Calculated properties

| crystal | symmetry | functional | remark | static ε$_r$ | experiment |
|---|---|---|---|---|---|
| Cs2SiF6 | Fm-3m | DFT-PBEsol | - | 5.7 | - |
| Sr2SbBr | I41/amd | SOGGA | doubtful | 14.8 | - |
| Ca3Y3P3TeS2 | Cm | DFT-PBEsol | doubtful | 20.9 | - |
| Ca$_4$Po$_3$Te | Pm$\bar{3}$m | GAM | - | 17.9 | - |
| Bi$_2$CaO$_6$Sr | R3 | DFT-PBEsol | doubtful | 36.1 | - |
| ordered Ba$_{0.75}$Sr$_{0.25}$O | Amm2 | DFT-PBEsol | - | 8.5 | - |
| Al$_4$As$_2$GaN$_3$ | P1 | DFT-PBEsol | doubtful | 13.5 | - |
| CaHg$_3$Mg$_2$O$_6$ | C2/m | DFT-PBEsol | - | 8.5 | - |
| KLuO$_2$ | P6$_3$/mmc | DFT-PBEsol | - | 13.7 | - |
| Be$_8$O$_7$Se | P3m1 | DFT-PBEsol | - | 9.2 | - |
| ordered BaS$_{0.25}$Se$_{0.75}$ | Pmmm | DFT-PBEsol | - | 14.4 | - |
| TlHgInBrCl5 | P1 | DFT-PBEsol | - | 11.8 | - |
| RaSr3S4 | Cmmm | DFT-PBEsol | - | 13.0 | - |
| Al$_2$O$_5$Si | Cmcm | DFT (r2SCAN) | - | 11.3 | Al2O5Si (sillimanite, Pnma): static permittivity 9.3 |
| wolframite-type gallium orthotantalate | - | DFT-PBEsol | - | 22.5 | - |
| Ga$_2$O$_5$Si | Cmcm | DFT (r2SCAN) | - | 28.3 | - |